Relaxed structures from a DFT study of Cu at the Σ9 (114)[1-10] symmetric tilt grain boundary in fcc Ir

They can include metastable forms and reference structures, such as a clean host or a free molecule. Learned potentials proposed many of the starting structures, and made any amorphous part.

A periodic cell (1 Cu and 199 Ir atoms), relaxed in r2SCAN with the first 36 atoms held:
200
Lattice="10.8752 0 0 5.4376 11.5349 0 0 0 23.2829" pbc="T T T"
Ir 4.758 9.458 0.509
Ir 7.477 9.458 0.509
Ir 10.196 9.458 0.509
Ir 12.914 9.458 0.509
Ir 3.399 4.571 0.567
Ir 6.117 4.571 0.567
Ir 8.836 4.571 0.567
Ir 11.555 4.571 0.567
Ir 0.68 0.226 0.78
Ir 3.399 0.226 0.78
Ir 6.117 0.226 0.78
Ir 8.836 0.226 0.78
Ir 6.117 7.232 1.702
Ir 8.836 7.232 1.702
Ir 11.555 7.232 1.702
Ir 14.274 7.232 1.702
Ir 2.039 2.496 1.785
Ir 4.758 2.496 1.785
Ir 7.477 2.496 1.785
Ir 10.196 2.496 1.785
Ir 4.758 4.405 21.476
Ir 7.477 4.405 21.476
Ir 10.196 4.405 21.476
Ir 12.914 4.405 21.476
Ir 6.117 8.802 21.663
Ir 8.836 8.802 21.663
Ir 11.555 8.802 21.663
Ir 14.274 8.802 21.663
Ir 2.039 1.825 22.407
Ir 4.758 1.825 22.407
Ir 7.477 1.825 22.407
Ir 10.196 1.825 22.407
Ir 4.758 6.691 22.827
Ir 7.477 6.691 22.827
Ir 10.196 6.691 22.827
Ir 12.914 6.691 22.827
Ir 6.118 9.697 2.722
Ir 8.837 9.697 2.722
Ir 11.557 9.7 2.721
Ir 14.274 9.7 2.721
Ir 4.758 5.191 2.886
Ir 7.478 5.192 2.885
Ir 10.197 5.191 2.886
Ir 12.915 5.191 2.885
Ir 0.682 0.721 3.387
Ir 3.394 0.721 3.387
Ir 6.113 0.724 3.395
Ir 8.838 0.724 3.395
Ir 4.757 7.773 3.961
Ir 7.477 7.774 3.962
Ir 10.198 7.773 3.96
Ir 12.915 7.772 3.961
Ir 3.398 3.274 4.186
Ir 6.118 3.278 4.181
Ir 8.837 3.278 4.181
Ir 11.558 3.274 4.186
Ir 7.478 10.386 4.893
Ir 10.194 10.382 4.892
Ir 12.915 10.385 4.891
Ir 15.637 10.382 4.892
Ir 3.397 5.844 5.208
Ir 6.119 5.847 5.209
Ir 8.835 5.848 5.209
Ir 11.557 5.844 5.208
Ir 2.041 1.371 5.631
Ir 4.76 1.371 5.632
Ir 7.479 1.373 5.616
Ir 10.197 1.371 5.632
Ir 6.111 8.441 6.214
Ir 8.845 8.441 6.214
Ir 11.558 8.45 6.21
Ir 14.273 8.45 6.21
Ir 2.039 3.892 6.481
Ir 4.752 3.899 6.468
Ir 7.476 3.899 6.457
Ir 10.201 3.9 6.468
Ir 6.124 10.984 7.144
Ir 8.833 10.984 7.145
Ir 11.554 10.979 7.14
Ir 14.278 10.979 7.14
Ir 4.754 6.521 7.492
Ir 10.201 6.521 7.493
Ir 12.915 6.523 7.495
Ir 7.478 6.551 7.505
Ir 3.398 1.97 7.922
Ir 6.117 1.965 7.895
Ir 8.838 1.965 7.896
Ir 11.556 1.971 7.92
Ir 4.756 9.053 8.52
Ir 7.477 9.056 8.52
Ir 10.199 9.053 8.52
Ir 12.915 9.054 8.518
Ir 3.389 4.585 8.649
Ir 6.118 4.588 8.63
Ir 8.836 4.588 8.63
Ir 11.565 4.585 8.65
Ir 2.042 0.076 9.444
Ir 4.753 0.112 9.441
Ir 7.48 0.1 9.435
Ir 10.207 0.112 9.441
Ir 3.397 7.14 9.836
Ir 6.117 7.137 9.838
Ir 8.838 7.137 9.838
Ir 11.558 7.141 9.837
Cu 2.039 2.741 10.027
Ir 4.794 2.749 10.013
Ir 7.477 2.736 10.02
Ir 10.162 2.749 10.013
Ir 6.117 9.709 10.771
Ir 8.841 9.709 10.771
Ir 11.558 9.717 10.767
Ir 14.276 9.716 10.767
Ir 3.398 4.858 11.176
Ir 6.12 4.852 11.18
Ir 8.836 4.853 11.179
Ir 11.557 4.859 11.176
Ir 3.4 2.094 12.113
Ir 6.108 2.078 12.146
Ir 8.845 2.077 12.146
Ir 11.554 2.092 12.112
Ir 4.755 6.954 12.211
Ir 7.477 6.975 12.212
Ir 10.199 6.955 12.211
Ir 12.915 6.959 12.21
Ir 7.479 11.324 12.42
Ir 10.196 11.308 12.417
Ir 12.917 11.315 12.418
Ir 15.637 11.307 12.418
Ir 2.04 4.282 13.32
Ir 4.755 4.296 13.332
Ir 7.478 4.297 13.337
Ir 10.2 4.296 13.332
Ir 6.113 9.032 13.422
Ir 8.842 9.032 13.421
Ir 11.558 9.044 13.43
Ir 14.272 9.044 13.43
Ir 2.039 1.824 14.337
Ir 4.747 1.829 14.339
Ir 10.206 1.83 14.339
Ir 7.477 1.836 14.355
Ir 3.397 6.338 14.521
Ir 6.118 6.338 14.522
Ir 8.837 6.338 14.522
Ir 11.559 6.338 14.522
Ir 7.478 10.814 15.027
Ir 10.194 10.813 15.024
Ir 12.915 10.816 15.023
Ir 15.636 10.813 15.025
Ir 3.396 3.758 15.591
Ir 6.115 3.759 15.594
Ir 8.838 3.759 15.594
Ir 11.557 3.758 15.59
Ir 4.758 8.259 15.818
Ir 7.477 8.259 15.816
Ir 10.197 8.259 15.818
Ir 12.915 8.26 15.817
Ir 0.681 1.153 16.524
Ir 3.398 1.153 16.524
Ir 6.112 1.157 16.516
Ir 8.841 1.157 16.517
Ir 4.757 5.686 16.841
Ir 7.477 5.684 16.841
Ir 10.197 5.686 16.841
Ir 12.915 5.687 16.842
Ir 6.118 10.162 17.259
Ir 8.836 10.162 17.259
Ir 11.556 10.166 17.261
Ir 14.274 10.166 17.26
Ir 2.039 3.091 17.847
Ir 4.756 3.091 17.846
Ir 7.477 3.088 17.848
Ir 10.197 3.091 17.846
Ir 6.117 7.633 18.096
Ir 8.836 7.633 18.096
Ir 11.555 7.635 18.098
Ir 14.273 7.635 18.097
Ir 2.039 0.561 18.775
Ir 4.758 0.561 18.772
Ir 7.477 0.561 18.775
Ir 10.196 0.561 18.771
Ir 3.399 5.012 19.129
Ir 6.118 5.011 19.129
Ir 8.836 5.011 19.129
Ir 11.555 5.012 19.129
Ir 4.758 9.576 19.541
Ir 7.477 9.575 19.542
Ir 10.196 9.576 19.542
Ir 12.914 9.575 19.541
Ir 3.398 2.488 20.157
Ir 6.117 2.488 20.157
Ir 8.835 2.488 20.157
Ir 11.554 2.488 20.157
Ir 4.758 6.953 20.276
Ir 7.476 6.954 20.276
Ir 10.195 6.953 20.276
Ir 12.914 6.953 20.277
Ir 6.118 11.437 21.08
Ir 8.836 11.437 21.078
Ir 11.556 11.437 21.075
Ir 14.273 11.438 21.076

A periodic cell (1 Cu and 199 Ir atoms), relaxed in r2SCAN with the first 36 atoms held:
200
Lattice="10.8752 0 0 5.4376 11.5349 0 0 0 23.2829" pbc="T T T"
Ir 4.758 9.458 0.509
Ir 7.477 9.458 0.509
Ir 10.196 9.458 0.509
Ir 12.914 9.458 0.509
Ir 3.399 4.571 0.567
Ir 6.117 4.571 0.567
Ir 8.836 4.571 0.567
Ir 11.555 4.571 0.567
Ir 0.68 0.226 0.78
Ir 3.399 0.226 0.78
Ir 6.117 0.226 0.78
Ir 8.836 0.226 0.78
Ir 6.117 7.232 1.702
Ir 8.836 7.232 1.702
Ir 11.555 7.232 1.702
Ir 14.274 7.232 1.702
Ir 2.039 2.496 1.785
Ir 4.758 2.496 1.785
Ir 7.477 2.496 1.785
Ir 10.196 2.496 1.785
Ir 4.758 4.405 21.476
Ir 7.477 4.405 21.476
Ir 10.196 4.405 21.476
Ir 12.914 4.405 21.476
Ir 6.117 8.802 21.663
Ir 8.836 8.802 21.663
Ir 11.555 8.802 21.663
Ir 14.274 8.802 21.663
Ir 2.039 1.825 22.407
Ir 4.758 1.825 22.407
Ir 7.477 1.825 22.407
Ir 10.196 1.825 22.407
Ir 4.758 6.691 22.827
Ir 7.477 6.691 22.827
Ir 10.196 6.691 22.827
Ir 12.914 6.691 22.827
Ir 6.118 9.696 2.722
Ir 8.837 9.696 2.722
Ir 11.556 9.696 2.723
Ir 14.275 9.696 2.723
Ir 4.758 5.189 2.885
Ir 7.478 5.189 2.885
Ir 10.197 5.189 2.885
Ir 12.915 5.189 2.885
Ir 0.68 0.72 3.388
Ir 3.397 0.72 3.388
Ir 6.116 0.72 3.387
Ir 8.836 0.72 3.387
Ir 4.758 7.769 3.962
Ir 7.477 7.77 3.961
Ir 10.196 7.769 3.961
Ir 12.915 7.769 3.961
Ir 3.397 3.273 4.188
Ir 6.117 3.272 4.184
Ir 8.838 3.272 4.183
Ir 11.559 3.273 4.188
Ir 7.478 10.382 4.892
Ir 10.197 10.381 4.891
Ir 12.915 10.381 4.891
Ir 15.634 10.381 4.891
Ir 3.398 5.843 5.208
Ir 6.118 5.843 5.206
Ir 8.837 5.843 5.206
Ir 11.557 5.843 5.208
Ir 2.041 1.372 5.628
Ir 4.758 1.369 5.625
Ir 7.479 1.369 5.625
Ir 10.199 1.37 5.624
Ir 6.119 8.444 6.212
Ir 8.838 8.444 6.212
Ir 11.556 8.444 6.212
Ir 14.275 8.444 6.212
Ir 2.039 3.906 6.482
Ir 4.757 3.896 6.464
Ir 7.477 3.896 6.461
Ir 10.196 3.896 6.464
Ir 6.118 10.973 7.142
Ir 8.838 10.973 7.142
Ir 11.558 10.973 7.141
Ir 14.275 10.973 7.14
Ir 4.759 6.521 7.492
Ir 7.478 6.522 7.492
Ir 10.197 6.521 7.492
Ir 12.916 6.523 7.499
Ir 3.399 1.957 7.91
Ir 6.116 1.958 7.905
Ir 8.838 1.958 7.905
Ir 11.555 1.958 7.91
Ir 4.76 9.045 8.521
Ir 7.478 9.044 8.522
Ir 10.195 9.045 8.521
Ir 12.915 9.042 8.521
Ir 6.117 4.581 8.638
Ir 8.837 4.58 8.638
Ir 3.401 4.582 8.657
Ir 11.553 4.582 8.657
Ir 2.042 0.096 9.447
Ir 4.761 0.095 9.44
Ir 7.48 0.097 9.441
Ir 10.199 0.095 9.44
Ir 3.397 7.13 9.84
Ir 6.115 7.13 9.838
Ir 8.84 7.13 9.838
Ir 11.56 7.13 9.84
Ir 2.04 2.733 10.036
Ir 4.757 2.738 10.027
Ir 7.478 2.731 10.024
Ir 10.198 2.738 10.027
Ir 6.119 9.702 10.77
Ir 8.839 9.702 10.77
Ir 11.557 9.708 10.767
Ir 14.277 9.707 10.767
Ir 3.361 4.838 11.219
Ir 6.121 4.845 11.179
Ir 8.834 4.846 11.179
Ir 11.595 4.838 11.22
Ir 3.405 2.064 12.151
Ir 6.114 2.079 12.151
Ir 8.84 2.077 12.15
Ir 11.55 2.063 12.151
Ir 4.75 6.944 12.213
Ir 10.206 6.945 12.212
Ir 7.478 6.963 12.209
Ir 12.915 6.98 12.217
Ir 7.479 11.311 12.416
Ir 10.197 11.302 12.423
Ir 12.916 11.31 12.417
Ir 15.636 11.301 12.422
Ir 4.769 4.302 13.341
Ir 7.478 4.308 13.344
Ir 10.186 4.303 13.342
Cu 2.041 4.318 13.375
Ir 6.116 9.027 13.436
Ir 8.839 9.026 13.436
Ir 11.554 9.056 13.424
Ir 14.277 9.055 13.424
Ir 2.039 1.813 14.339
Ir 4.75 1.843 14.362
Ir 7.476 1.841 14.362
Ir 10.203 1.844 14.362
Ir 6.113 6.345 14.528
Ir 8.842 6.346 14.527
Ir 3.401 6.365 14.521
Ir 11.554 6.364 14.52
Ir 7.478 10.817 15.031
Ir 10.197 10.82 15.03
Ir 12.915 10.819 15.026
Ir 15.634 10.82 15.03
Ir 3.39 3.76 15.58
Ir 6.111 3.768 15.597
Ir 8.842 3.767 15.597
Ir 11.564 3.76 15.58
Ir 4.757 8.264 15.826
Ir 7.477 8.28 15.811
Ir 10.198 8.264 15.825
Ir 12.915 8.267 15.815
Ir 0.683 1.153 16.531
Ir 3.395 1.153 16.531
Ir 6.117 1.158 16.53
Ir 8.838 1.158 16.53
Ir 4.755 5.692 16.834
Ir 7.477 5.687 16.843
Ir 10.2 5.692 16.834
Ir 12.915 5.687 16.829
Ir 6.113 10.157 17.258
Ir 8.842 10.157 17.258
Ir 11.557 10.169 17.266
Ir 14.274 10.169 17.266
Ir 2.039 3.092 17.849
Ir 4.753 3.098 17.842
Ir 10.201 3.097 17.841
Ir 7.477 3.091 17.852
Ir 6.119 7.634 18.1
Ir 8.834 7.634 18.099
Ir 11.557 7.636 18.099
Ir 14.271 7.636 18.099
Ir 2.039 0.566 18.782
Ir 4.756 0.562 18.779
Ir 7.477 0.564 18.777
Ir 10.197 0.562 18.779
Ir 3.397 5.015 19.125
Ir 6.117 5.016 19.128
Ir 8.836 5.016 19.128
Ir 11.556 5.015 19.125
Ir 4.758 9.578 19.544
Ir 7.477 9.577 19.54
Ir 10.196 9.578 19.544
Ir 12.914 9.579 19.544
Ir 3.398 2.491 20.16
Ir 6.112 2.492 20.152
Ir 8.84 2.492 20.152
Ir 11.553 2.491 20.161
Ir 4.757 6.955 20.277
Ir 7.476 6.953 20.277
Ir 10.195 6.955 20.277
Ir 12.914 6.954 20.278
Ir 6.118 11.435 21.08
Ir 8.835 11.436 21.08
Ir 11.556 11.438 21.078
Ir 14.273 11.438 21.078

A periodic cell (1 Cu and 199 Ir atoms), relaxed in r2SCAN with the first 36 atoms held:
200
Lattice="10.8752 0 0 5.4376 11.5349 0 0 0 23.2829" pbc="T T T"
Ir 4.758 9.458 0.509
Ir 7.477 9.458 0.509
Ir 10.196 9.458 0.509
Ir 12.914 9.458 0.509
Ir 3.399 4.571 0.567
Ir 6.117 4.571 0.567
Ir 8.836 4.571 0.567
Ir 11.555 4.571 0.567
Ir 0.68 0.226 0.78
Ir 3.399 0.226 0.78
Ir 6.117 0.226 0.78
Ir 8.836 0.226 0.78
Ir 6.117 7.232 1.702
Ir 8.836 7.232 1.702
Ir 11.555 7.232 1.702
Ir 14.274 7.232 1.702
Ir 2.039 2.496 1.785
Ir 4.758 2.496 1.785
Ir 7.477 2.496 1.785
Ir 10.196 2.496 1.785
Ir 4.758 4.405 21.476
Ir 7.477 4.405 21.476
Ir 10.196 4.405 21.476
Ir 12.914 4.405 21.476
Ir 6.117 8.802 21.663
Ir 8.836 8.802 21.663
Ir 11.555 8.802 21.663
Ir 14.274 8.802 21.663
Ir 2.039 1.825 22.407
Ir 4.758 1.825 22.407
Ir 7.477 1.825 22.407
Ir 10.196 1.825 22.407
Ir 4.758 6.691 22.827
Ir 7.477 6.691 22.827
Ir 10.196 6.691 22.827
Ir 12.914 6.691 22.827
Ir 6.118 9.695 2.725
Ir 8.836 9.696 2.723
Ir 11.556 9.697 2.722
Ir 14.276 9.696 2.723
Ir 4.761 5.191 2.881
Ir 7.476 5.191 2.88
Ir 10.198 5.189 2.883
Ir 12.914 5.188 2.882
Ir 0.679 0.716 3.385
Ir 3.383 0.721 3.391
Ir 6.117 0.712 3.378
Ir 8.85 0.721 3.391
Ir 4.753 7.763 3.961
Ir 7.483 7.763 3.961
Ir 10.195 7.772 3.959
Ir 12.916 7.772 3.96
Ir 3.401 3.275 4.176
Ir 6.119 3.27 4.178
Ir 8.836 3.275 4.176
Ir 11.556 3.271 4.191
Ir 7.473 10.385 4.895
Ir 10.194 10.382 4.892
Ir 12.917 10.381 4.892
Ir 15.638 10.385 4.895
Ir 3.397 5.839 5.202
Ir 8.839 5.839 5.202
Ir 11.556 5.846 5.205
Ir 6.118 5.857 5.212
Ir 2.045 1.374 5.627
Ir 4.757 1.372 5.612
Ir 7.482 1.372 5.612
Ir 10.193 1.375 5.627
Ir 6.118 8.449 6.213
Ir 8.835 8.448 6.211
Ir 11.556 8.444 6.21
Ir 14.277 8.448 6.211
Ir 2.038 3.898 6.458
Ir 4.755 3.896 6.454
Ir 7.479 3.896 6.453
Ir 10.195 3.899 6.458
Ir 8.826 10.978 7.144
Ir 11.557 10.97 7.141
Ir 14.287 10.978 7.144
Ir 6.119 10.985 7.159
Ir 4.756 6.518 7.491
Ir 7.481 6.519 7.492
Ir 10.197 6.522 7.486
Ir 12.915 6.522 7.486
Ir 3.416 1.956 7.895
Ir 6.118 1.954 7.894
Ir 8.82 1.956 7.895
Cu 11.556 1.951 7.86
Ir 4.76 9.043 8.522
Ir 7.476 9.043 8.522
Ir 10.196 9.045 8.519
Ir 12.916 9.045 8.52
Ir 3.39 4.569 8.63
Ir 6.117 4.575 8.629
Ir 8.844 4.569 8.629
Ir 11.555 4.568 8.622
Ir 4.76 0.096 9.448
Ir 7.48 0.095 9.449
Ir 2.048 0.081 9.463
Ir 10.192 0.081 9.463
Ir 3.398 7.124 9.832
Ir 6.118 7.125 9.835
Ir 8.839 7.124 9.833
Ir 11.556 7.111 9.826
Ir 2.029 2.705 9.982
Ir 4.756 2.728 10.017
Ir 7.48 2.728 10.018
Ir 10.207 2.705 9.982
Ir 6.12 9.701 10.77
Ir 8.836 9.707 10.765
Ir 11.557 9.684 10.772
Ir 14.28 9.707 10.765
Ir 3.397 4.832 11.177
Ir 6.119 4.835 11.177
Ir 8.84 4.832 11.177
Ir 11.556 4.814 11.17
Ir 3.395 2.103 12.146
Ir 6.118 2.082 12.145
Ir 8.842 2.101 12.145
Ir 11.555 2.096 12.133
Ir 4.755 6.941 12.206
Ir 7.481 6.942 12.206
Ir 10.197 6.955 12.204
Ir 12.915 6.955 12.204
Ir 7.478 11.316 12.415
Ir 10.199 11.312 12.409
Ir 12.916 11.311 12.409
Ir 15.637 11.315 12.416
Ir 2.039 4.3 13.341
Ir 4.759 4.3 13.342
Ir 7.479 4.3 13.341
Ir 10.199 4.3 13.341
Ir 6.118 9.033 13.425
Ir 8.836 9.034 13.423
Ir 11.556 9.034 13.428
Ir 14.275 9.034 13.422
Ir 2.037 1.83 14.354
Ir 4.754 1.83 14.352
Ir 7.481 1.831 14.352
Ir 10.198 1.83 14.354
Ir 3.398 6.343 14.522
Ir 6.118 6.346 14.522
Ir 8.838 6.343 14.521
Ir 11.556 6.345 14.52
Ir 7.478 10.811 15.024
Ir 10.196 10.813 15.022
Ir 12.915 10.813 15.022
Ir 15.633 10.811 15.025
Ir 3.398 3.76 15.598
Ir 6.118 3.756 15.596
Ir 8.837 3.76 15.598
Ir 11.555 3.759 15.597
Ir 4.758 8.261 15.819
Ir 7.478 8.261 15.819
Ir 10.196 8.261 15.819
Ir 12.915 8.261 15.819
Ir 0.68 1.151 16.529
Ir 3.398 1.152 16.527
Ir 6.117 1.152 16.527
Ir 8.836 1.152 16.527
Ir 4.759 5.687 16.842
Ir 7.477 5.687 16.842
Ir 10.196 5.688 16.842
Ir 12.915 5.688 16.843
Ir 6.118 10.163 17.262
Ir 8.837 10.163 17.261
Ir 11.556 10.164 17.261
Ir 14.275 10.163 17.261
Ir 2.039 3.09 17.849
Ir 4.758 3.089 17.849
Ir 7.477 3.089 17.849
Ir 10.196 3.09 17.849
Ir 6.117 7.634 18.098
Ir 8.836 7.635 18.098
Ir 11.555 7.635 18.098
Ir 14.274 7.635 18.098
Ir 2.039 0.56 18.777
Ir 4.758 0.561 18.777
Ir 7.478 0.561 18.777
Ir 10.196 0.561 18.777
Ir 3.398 5.012 19.129
Ir 6.118 5.011 19.13
Ir 8.837 5.012 19.129
Ir 11.555 5.011 19.13
Ir 4.758 9.576 19.542
Ir 7.477 9.576 19.542
Ir 10.196 9.576 19.542
Ir 12.915 9.576 19.542
Ir 3.398 2.489 20.16
Ir 6.116 2.488 20.158
Ir 8.835 2.488 20.16
Ir 11.554 2.488 20.16
Ir 4.758 6.953 20.277
Ir 7.476 6.953 20.277
Ir 10.195 6.954 20.277
Ir 12.914 6.954 20.277
Ir 6.117 11.436 21.083
Ir 8.836 11.437 21.076
Ir 11.555 11.436 21.079
Ir 14.274 11.437 21.077

A slab (1 Cu and 200 Ir atoms), relaxed in r2SCAN with the first 36 atoms held:
201
Lattice="10.8752 0 0 5.4376 11.5349 0 0 0 35.73" pbc="T T F"
Ir 2.04 4.224 15.573
Ir 4.759 4.224 15.573
Ir 7.477 4.224 15.573
Ir 10.196 4.224 15.573
Ir 6.118 8.422 16.151
Ir 8.837 8.422 16.151
Ir 11.555 8.422 16.151
Ir 14.274 8.422 16.151
Ir 2.04 1.862 16.715
Ir 4.759 1.862 16.715
Ir 7.477 1.862 16.715
Ir 10.196 1.862 16.715
Ir 4.759 6.303 17.214
Ir 7.477 6.303 17.214
Ir 10.196 6.303 17.214
Ir 12.915 6.303 17.214
Ir 4.759 9.906 17.844
Ir 7.477 9.906 17.844
Ir 10.196 9.906 17.844
Ir 12.915 9.906 17.844
Ir 3.399 4.138 17.882
Ir 6.118 4.138 17.882
Ir 8.837 4.138 17.882
Ir 11.555 4.138 17.882
Ir 0.68 0.536 18.513
Ir 3.399 0.536 18.513
Ir 6.118 0.536 18.513
Ir 8.837 0.536 18.513
Ir 6.118 7.629 19.012
Ir 8.837 7.629 19.012
Ir 11.555 7.629 19.012
Ir 14.274 7.629 19.012
Ir 2.04 2.655 19.575
Ir 4.759 2.655 19.575
Ir 7.477 2.655 19.575
Ir 10.196 2.655 19.575
Ir 3.4 1.841 6.499
Ir 6.119 1.842 6.499
Ir 8.838 1.842 6.499
Ir 11.556 1.842 6.499
Ir 7.479 11.046 7.015
Ir 10.198 11.046 7.016
Ir 12.916 11.046 7.016
Ir 15.635 11.046 7.015
Ir 2.041 4.01 7.608
Ir 4.76 4.01 7.608
Ir 7.478 4.01 7.608
Ir 10.197 4.01 7.608
Ir 6.119 8.862 7.997
Ir 8.837 8.862 7.997
Ir 11.556 8.862 7.997
Ir 14.275 8.862 7.997
Ir 2.04 1.547 8.662
Ir 4.759 1.547 8.662
Ir 7.477 1.547 8.662
Ir 10.196 1.547 8.662
Ir 3.401 6.059 8.78
Ir 6.12 6.059 8.78
Ir 8.838 6.059 8.78
Ir 11.557 6.059 8.78
Ir 7.478 10.555 9.517
Ir 10.197 10.555 9.517
Ir 12.916 10.555 9.517
Ir 15.635 10.555 9.517
Ir 3.399 3.507 9.859
Ir 6.118 3.507 9.859
Ir 8.837 3.507 9.859
Ir 11.556 3.507 9.859
Ir 4.758 7.958 10.163
Ir 7.477 7.958 10.163
Ir 10.196 7.958 10.163
Ir 12.914 7.958 10.163
Ir 0.681 0.902 10.874
Ir 3.4 0.902 10.874
Ir 6.118 0.902 10.874
Ir 8.837 0.902 10.874
Ir 4.758 5.462 11.094
Ir 7.477 5.462 11.094
Ir 10.196 5.462 11.094
Ir 12.915 5.462 11.094
Ir 6.118 9.915 11.723
Ir 8.837 9.915 11.723
Ir 11.556 9.915 11.723
Ir 14.275 9.915 11.723
Ir 2.04 2.855 12.109
Ir 4.759 2.855 12.109
Ir 7.478 2.855 12.109
Ir 10.197 2.855 12.109
Ir 6.118 7.39 12.468
Ir 8.837 7.39 12.468
Ir 11.556 7.39 12.468
Ir 14.275 7.39 12.469
Ir 2.04 0.29 13.167
Ir 4.759 0.289 13.168
Ir 7.478 0.289 13.168
Ir 10.197 0.29 13.167
Ir 3.399 4.8 13.339
Ir 6.118 4.8 13.339
Ir 8.836 4.8 13.339
Ir 11.555 4.8 13.339
Ir 4.759 9.324 14.005
Ir 7.478 9.324 14.005
Ir 10.196 9.323 14.005
Ir 12.915 9.323 14.005
Ir 3.399 2.228 14.401
Ir 6.118 2.228 14.401
Ir 8.837 2.228 14.401
Ir 11.556 2.228 14.402
Ir 4.758 6.699 14.641
Ir 7.477 6.699 14.641
Ir 10.196 6.699 14.641
Ir 12.915 6.699 14.641
Ir 6.117 11.208 15.566
Ir 8.836 11.207 15.567
Ir 11.555 11.208 15.565
Ir 14.273 11.208 15.567
Ir 11.555 9.986 20.15
Ir 4.758 5.441 20.162
Ir 7.477 5.441 20.163
Ir 10.195 5.438 20.164
Ir 12.915 5.438 20.164
Ir 6.118 9.986 20.153
Ir 8.835 9.986 20.153
Ir 14.275 9.986 20.153
Ir 0.681 0.929 21.084
Ir 3.401 0.93 21.084
Ir 6.118 0.931 21.085
Ir 8.835 0.93 21.084
Ir 4.759 7.994 21.328
Ir 7.478 7.994 21.328
Ir 10.196 7.992 21.329
Ir 12.916 7.992 21.329
Ir 3.4 3.554 21.723
Ir 6.119 3.556 21.723
Ir 8.837 3.554 21.723
Ir 11.556 3.554 21.723
Ir 7.48 10.565 22.384
Ir 10.201 10.563 22.38
Ir 12.911 10.563 22.38
Ir 15.631 10.565 22.384
Ir 3.401 6.054 22.563
Ir 6.119 6.056 22.561
Ir 8.837 6.054 22.563
Ir 11.556 6.054 22.562
Ir 2.04 1.619 23.257
Ir 4.759 1.62 23.258
Ir 7.479 1.62 23.258
Ir 10.197 1.618 23.257
Ir 6.119 8.623 23.622
Ir 8.84 8.623 23.623
Ir 11.557 8.618 23.619
Ir 14.272 8.623 23.623
Ir 2.04 4.142 24.012
Ir 4.759 4.146 24.009
Ir 7.479 4.146 24.009
Ir 10.197 4.142 24.012
Ir 6.119 11.224 24.623
Ir 8.839 11.225 24.627
Ir 11.556 11.225 24.628
Ir 14.273 11.225 24.627
Ir 4.764 6.672 24.852
Ir 7.474 6.672 24.852
Ir 10.196 6.665 24.855
Ir 12.917 6.664 24.855
Ir 11.556 2.199 25.545
Ir 3.401 2.193 25.562
Ir 6.119 2.193 25.564
Ir 8.835 2.193 25.562
Ir 4.761 9.28 25.878
Ir 7.476 9.28 25.878
Ir 10.198 9.271 25.872
Ir 12.915 9.271 25.872
Ir 3.398 4.787 26.216
Ir 6.12 4.785 26.215
Ir 8.841 4.787 26.215
Ir 11.557 4.78 26.225
Ir 2.084 0.279 26.934
Ir 4.77 0.286 26.936
Ir 7.471 0.286 26.935
Ir 10.157 0.28 26.934
Ir 6.119 7.326 27.068
Ir 8.834 7.312 27.064
Ir 11.557 7.31 27.066
Ir 14.279 7.312 27.064
Ir 4.764 3.094 27.734
Ir 7.474 3.094 27.734
Ir 2.046 3.07 27.755
Ir 10.193 3.07 27.755
Ir 6.12 9.815 28.148
Ir 8.848 9.765 28.131
Ir 11.557 9.773 28.124
Ir 14.267 9.766 28.131
Ir 3.4 5.279 28.714
Ir 6.121 5.286 28.713
Ir 8.841 5.279 28.714
Ir 11.558 5.284 28.718
Cu 0.683 1.124 28.832
Ir 4.761 7.607 29.231
Ir 7.479 7.607 29.231
Ir 10.2 7.608 29.231
Ir 12.915 7.608 29.231
